{"compound": "hydroxylated (101) surface of α-cristobalite SiO2, 4.9 OH nm⁻², all single silanols", "system": "reaction O-AlMe2* + N2O → O-AlMe(OMe)* + N2 (oxidant's insertion; following O-H* + AlMe3 → O-AlMe2* + CH4; the grafted Al is bonded to one O and one OH of the surface), lateral cell area of 1.63 nm²", "method": "transition-state theory on ωB97M-V//r2SCAN+rVV10", "remark": "not checked against measurements", "log k (base 10, s⁻¹) referenced to the adsorbed state, T = 300 °C": -3.3, "log k (base 10, s⁻¹) referenced to the adsorbed state, T = 400 °C": -0.9}
{"compound": "otherwise saturated H/Si(110) surface", "system": "reaction SiCl3* + H* → SiCl2* + HCl(g) (elimination from an adsorbed fragment; the group's Cl leaves with the other site's H, and its Si atom bonds to that site) at two bonded surface atoms (Si-SiCl3 and Si-H), lateral cell size 1.25 nm²", "method": "transition-state theory on HSE06-D3(BJ)//r2SCAN+rVV10 with a ωB97M-V cluster correction", "remark": "not checked against measurements", "lg(k/s⁻¹) for passage through the transition state at 400 °C": -10.9, "lg(k/s⁻¹) for passage through the transition state at 600 °C": -5.3, "lg(k/s⁻¹) for passage through the transition state at 800 °C": -1.7, "lg(k/s⁻¹) for passage through the transition state at 1000 °C": 0.7}
{"compound": "otherwise clean Si(001)-(2×1) with a Ge top layer", "system": "reaction Ge2H5* → GeH2* + GeH3* (decomposition of an adsorbed fragment; the group's GeH3 moves to a surface Ge atom that is three or more bonds from its site, and its Ge atom bonds to a surface Ge atom that is bonded to its site) at the two atoms of one dimer (Ge-Ge2H5 and Ge-H), lateral cell area of 2.36 nm²", "method": "transition-state theory on rev-vdW-DF2//r2SCAN+rVV10", "remark": "r2SCAN+rVV10 missed its lab check on barriers; a lower path may exist; other bonds change too", "log10[k(400 °C)/s⁻¹]": -0.7, "log10[k(600 °C)/s⁻¹]": 2.7, "log10[k(800 °C)/s⁻¹]": 4.8, "log10[k(1000 °C)/s⁻¹]": 6.3}